transition-state theory on RPBE//r2SCAN+rVV10 predicts that the etch step (*O)2SiF2 + H2O(g) → (*O)SiF2(OH) + *OH (H2O breaking the Si-O back bond; once the site has reacted with 1 HF) on α-cristobalite SiO$_{2}$(101) with 4.9 ≡Si-OH per nm² (one OH per surface Si bearing it) (1.63 nm² cell) (remark: r2SCAN+rVV10 missed its lab check on barriers; a higher saddle may lie on the way) has a log10 of the reaction rate per free site (s⁻¹) from the gas at 1 Torr and 25 °C of -17.3, a log10 of the reaction rate per free site (s⁻¹) from the gas at 1 Torr and 250 °C of -9.2, a log10 of the reaction rate per free site (s⁻¹) from the gas at 1 Torr and 600 °C of -4.8, a log10 of the surface reaction rate constant in s⁻¹ at 25 °C, from the adsorbed state of -11.6, a log10 of the surface reaction rate constant in s⁻¹ at 250 °C, from the adsorbed state of -1.4 and a log10 of the surface reaction rate constant in s⁻¹ at 600 °C, from the adsorbed state of 4.0. transition-state theory on HSE06-D3(BJ)//r2SCAN+rVV10 with a CCSD(T) cluster correction gives the etch step (*Si)2(*SiH)SiH + Cl2(g) → (*Si)2SiHCl + *SiHCl (Cl2 breaking the Si-Si dimer bond) on Si(100)-(2×1), with one H on each dimer atom (1.18 nm² cell) (remark: r2SCAN+rVV10 missed its lab check on barriers; a lower path may exist) a log10 of the reaction rate per free site (s⁻¹) from the gas at 1 Torr and 25 °C of -6.9, a log10 of the reaction rate per free site (s⁻¹) from the gas at 1 Torr and 250 °C of -2.6, a log10 of the reaction rate per free site (s⁻¹) from the gas at 1 Torr and 600 °C of -0.3, a log10 of the surface reaction rate constant in s⁻¹ at 25 °C, from the adsorbed state of -0.3 and a log10 of the surface reaction rate constant in s⁻¹ at 250 °C, from the adsorbed state of 5.0.